First-principles data

crystal	system	functional	remark	non-dissociative adsorption energy (negative if bound) [eV]
amorphous HfO2 surface with an OH density of 6.7 nm⁻²	HfCl4 adsorbed on a full inhibitor layer of butylamine (bound by BuNH2 + OH* → C4H10N* + H2O; 4.2 per nm²), less one molecule per cell,, 1.19 nm² supercell	r2SCAN+rVV10	not checked against measurements; includes a rearrangement of the surface; one patch of a glass that a learned potential made	-2.02